Computed values

When Sc<sub>6</sub>Al<sub>2</sub>O in Fm-3m is calculated with DFT (PBEsol), the bulk modulus is 84 GPa.
We ran HSE06 hybrid DFT on Li<sub>4</sub>BaBi<sub>2</sub> in C2/m and found that its calculated band gap is 0.84 eV.
When HfNiAl5 in P4/mmm is calculated with DFT (PBEsol), the density of states within about 0.4 eV of the Fermi level is 0.394 states/eV per atom.
When kesterite-type Cu<sub>2</sub>ZnSnS<sub>4</sub> is calculated with rev-vdW-DF2 (remark: doubtful), the calculated widest gap near the Fermi level is 0.281 eV.
We ran HSE06 hybrid DFT on Pb2Mg2As2O8ClF in C2 (remark: doubtful: the cell and its end members may not have kept one structure) and found that its energy of mixing from PbMgAsO4F and PbMgAsO4Cl in the C2/c structure is 10.61 meV/atom.
When a V<sub>Sb</sub><sup>0</sup> center (site 1 of 3) in ScSb<sub>3</sub>Se<sub>6</sub> in Cm (30-atom cell) is calculated with HSE06+D3(BJ), the calculated widest gap near the Fermi level is 0.603 eV and the calculated gap between filled and empty levels is 0.000 eV.
When CoMg2In2 in P4/mmm is calculated with WC, the density of states within about 0.4 eV of the Fermi level is 0.493 states/eV per atom.
When NaOsOCl<sub>4</sub> in C2/m is calculated with r2SCAN+D3(BJ) (remark: doubtful), the spin polarisation near the Fermi level is -64.74 % and the largest spin moment on one atom is 0.667 μB.
When a Re<sub>Pt</sub> center in L12 PtNi<sub>3</sub> in Pm-3m (1 in 8) is calculated with DFT (PBEsol), the density of states within about 0.4 eV of the Fermi level is 1.613 states/eV per atom, the spin polarisation near the Fermi level is -26.99 %, the net spin moment of the cell is 10.47 μB and the largest spin moment on one atom is 0.474 μB.
We ran r2SCAN meta-GGA on a Zn<sub>Ni</sub> center (site 2 of 5) in NbMoNi<sub>14</sub> in P4/mmm (1 in 28) and found that its density of states within about 0.4 eV of the Fermi level is 0.899 states/eV per atom, its spin polarisation near the Fermi level is -43.78 %, its net spin moment of the cell is 5.83 μB and its largest spin moment on one atom is 0.841 μB.
When Sc<sub>3</sub>Cu<sub>2</sub>AgSe<sub>6</sub> in P-31m is calculated with DFT (PBEsol), the bulk modulus is 83 GPa.
We ran DFT (PBEsol) on Ba<sub>2</sub>Au<sub>5</sub>As<sub>3</sub> in P-4m2 and found that its formation energy is -0.47 eV/atom.